Computed values

Sc2PtPdGa4, thin (010)-oriented layer, about 8 Å thick (on the ordered crystal's own axes), with In for the outermost Ga by GGA-PBEsol → mean distance to the closest neighbouring atom 2.597 Å, thickness excluding van der Waals radii 7.633 Å, nearest-neighbour distance from a substitution site to the rest of the slab 2.638 Å
Ta4MoCr(110) in P4/mmm, 4.5 Å film by r²SCAN → mean distance to the closest neighbouring atom 2.528 Å, slab thickness d between the centres of the outermost atoms 2.151 Å, smallest interatomic separation 2.441 Å